First-principles data

Calculations on the neutral V_Br defect in AgYCa2AsBr5 (space group P3m1, No. 156) (under bromine-rich conditions) with r²SCAN+rVV10 yield an energy of formation of 2.4 eV.
Calculations on the neutral V_Ga defect in Al14Ga8Mg3Sr8Li7N31 (space group P1, No. 1) (under gallium-rich conditions) with r2SCAN meta-GGA yield an energy of formation of 2.6 eV.
Calculations on the neutral V_O defect in TiGd2O5 (space group Pnma, No. 62) (under oxygen-rich conditions) with r2SCAN meta-GGA yield an energy of formation of 5.9 eV.
With r2SCAN meta-GGA, we obtain for the neutral V_O defect in Ba3Sb2O8 (space group R-3m, No. 166) (under oxygen-rich conditions) an energy of formation of 2.1 eV.
Calculations on the neutral V_S defect in Ca4Li4Si2S5 (space group P-3m1, No. 164) (under sulfur-rich conditions) with r2SCAN meta-GGA yield an energy of formation of 5.2 eV.
Calculations on a neutral Cu vacancy in Ta5CuAu3 (space group I4mm) (Cu-rich) with r2SCAN meta-GGA yield an energy of formation of 1.4 eV.
With r2SCAN meta-GGA, we obtain for the neutral V_N defect in Y2Si4N7 (space group P1, No. 1) (under nitrogen-rich conditions) an energy of formation of 2.6 eV.
Calculations on a neutral Zn vacancy in Li16Zn8Al16Se39 (space group P1) (Zn-rich) with r²SCAN+rVV10 yield an energy of formation of 0.0 eV.
Calculations on a neutral Cd vacancy in Ba2CdAs2 (space group Ibam) (Cd-rich) with r2SCAN meta-GGA yield an energy of formation of 1.4 eV.
Calculations on the neutral V_Cu defect in CoCuS2 (space group I-42d, No. 122) (under copper-rich conditions) with r2SCAN meta-GGA yield an energy of formation of 1.5 eV.
Calculations on the neutral V_O defect in W3TaZn4Ba8O24 (space group Pm-3m, No. 221) (under oxygen-rich conditions) with r2SCAN meta-GGA yield an energy of formation of 0.0 eV.
Calculations on the neutral V_Pt defect in SnPt8 (space group I4/mmm, No. 139) (under platinum-rich conditions) with r2SCAN meta-GGA yield an energy of formation of 0.3 eV.